Simulation summary

1. slab model of the antipolar orthorhombic Pbca HfO2 (100) surface (free-standing, 12 cation layers), indexed on a 10.0 × 5.2 × 5.0 Å cell, bare: r²SCAN+rVV10 (remark: not checked against measurements; the k-mesh can miss a band edge) ionisation energy (mean of both faces) 7.45 eV, electron affinity (mean of both faces) 3.12 eV, calculated band gap (counting any surface states) 4.32 eV
2. bare C54-TiSi2(001), N atom (bonded to O, and to 2 Si and Ti of the surface) of intact adsorbed NO, coverage 0.64 per nm²: PBEsol ΔSCF on r²SCAN+rVV10 geometries (remark: not checked against measurements; the thin slab distorts; the surface is metastable, as it has a lower form; at best metastable, as a reacted form is lower) core-level N 1s binding-energy shift (relative to N bonded to 3 H in gaseous NH3, after adding the adsorbate-free surface's work function) -2.80 eV
3. Ge(110) with H termination away from the reaction site, reaction SiH2CH3* → SiH* + CH4(g) (elimination from an adsorbed fragment; the group's CH3 leaves with one of its own H atoms) at two bonded surface atoms (Ge-SiH2CH3 and Ge-H), 1.36 nm² cell: transition-state theory on rev-vdW-DF2//r²SCAN+rVV10 (remark: not checked against measurements) log10 of the rate constant of crossing the barrier in s⁻¹ (from the start of the path, 300 °C) -8.9, log10 of the rate constant of crossing the barrier in s⁻¹ (from the start of the path, 400 °C) -5.6, log10 of the rate constant of crossing the barrier in s⁻¹ (from the start of the path, 500 °C) -3.1
4. one Nb atom on free-standing monolayer 1H-MoS2 with two S vacancies, one in each face and as close as they can be: rev-vdW-DF2 on r²SCAN+rVV10 geometries (remark: the same calculation in r2SCAN+rVV10 missed its lab check) binding energy (at its deepest site, against the free atom, positive if bound) 5.90 eV, energy relative to the free atom (at the transition state for passing through) -2.44 eV, energy relative to an adatom on the pristine sheet (at its deepest site) -2.93 eV, energy relative to an adatom on the pristine sheet (at the transition state for passing through) 0.53 eV
5. an isolated pair of neutral Pd and La atoms, lowest electronic state found, spin-unrestricted: scalar-relativistic r²SCAN net number of unpaired spins (1.4 Å apart) 1, net number of unpaired spins (1.5 Å apart) 1, net number of unpaired spins (1.6 Å apart) 1, net number of unpaired spins (1.8 Å apart) 1, net number of unpaired spins (2 Å apart) 1, net number of unpaired spins (2.2 Å apart) 1
6. AlB2-type CaGa2, r2SCAN structure: LAK + Boltzmann transport with a constant mean free path (remark: the same calculation in r2SCAN missed its lab check; the lattice has imaginary phonons at 295 K in one or more functionals; a component's sign depends on the scattering that is assumed) ordinary weak-field Hall coefficient at 295 K (negative if electron-like) (field along a) 0.062 ×10⁻¹⁰ m³/C, ordinary weak-field Hall coefficient at 295 K (negative if electron-like) (field along c) 8.35 ×10⁻¹⁰ m³/C, ordinary weak-field Hall coefficient at 295 K (negative if electron-like) (averaged over directions) 2.83 ×10⁻¹⁰ m³/C
7. CuInP2S6-type monolayer of CuInP2Se6, relaxed from a polar start, dipole pointing up: DFT-PBEsol (remark: not checked against measurements) lattice constant 6.366 Å, thickness between its outer atomic planes 3.48 Å, out-of-plane 2D polarization (positive upward) 2.800 pC/m, electrostatic potential step (vacuum above minus below) 0.316 V
8. amorphous In-Zn oxide (In:Zn = 1:2), In atom (neighbours O at 2.10, 2.13, 2.17, 2.17, 2.48 and 2.50 Å; nearest metal Zn at 3.10 Å; 4.75 Å from the defect) at an O vacancy (charge +1; the missing O was bonded to 2 In and 1 Zn; nearest metals Zn at 1.7 Å, In at 2.1 Å, In at 2.1 Å, Zn at 2.9 Å and Zn at 3.2 Å): DFT-r2SCAN (remark: a learned potential made the glass; this form is never the stable one in HSE06) net s spin on the atom (in its PAW sphere) 0.003 electrons, net p spin on the atom (in its PAW sphere) 0.002 electrons, net d spin on the atom (in its PAW sphere) 0.000 electrons
9. CH2NH on the (111) surface of platinum: detailed balance with unit sticking on optB88-vdW//rev-vdW-DF2 (remark: the same calculation in rev-vdW-DF2 missed its lab check on binding energies) log10 of the desorption rate constant in s⁻¹ (200 °C) 3.5, log10 of the desorption rate constant in s⁻¹ (300 °C) 6.0, log10 of the desorption rate constant in s⁻¹ (400 °C) 7.8
10. α-AlF3(01-12) + 1 AlF3, reaction Al* + 3 F* + 2 Ga(NMe2)3(g) → AlF(NMe2)2(g) + 2 GaF(NMe2)2(g) at the added Al atom (originally bonded to 5 F), 1.92 nm² cell: RPBE//r²SCAN+rVV10 (remark: r2SCAN+rVV10 missed its lab check on which materials etch) overall reaction energy per atom removed 2.10 eV
11. aqueous cleavage of the Ge-S bond of Ge(OH)3-SGeH3 (a cluster model of sulfur-passivated germanium) by F⁻, 3 further explicit waters, etchant at 1 mol/L, associative path: r²SCAN-D4/SMD//B3LYP-D4 (remark: this method missed its lab check) Gibbs energy of the reactant complex relative to the separated reactants (25 °C) 9.2 kJ/mol, Gibbs energy of the first transition state relative to the separated reactants (Ge-F forms, 25 °C) 29.8 kJ/mol, Gibbs energy of the intermediate relative to the separated reactants (adduct, 25 °C) 10.4 kJ/mol, Gibbs energy of the second transition state relative to the separated reactants (Ge-S breaks, 25 °C) 37.7 kJ/mol, Gibbs energy of the product complex relative to the separated reactants (25 °C) 26.9 kJ/mol
12. Ba interstitial in carbon-doped oxide (SiCOH) with CH3:Si = 2:3, charge +1, Fermi level at mid-gap, mean over cells' lowest sites: r²SCAN+rVV10 on r²SCAN geometries (remark: not checked against measurements; the glass is a bond-switching model) solution energy (against bulk Ba) -1.10 eV, solution energy (against a free Ba atom) -3.30 eV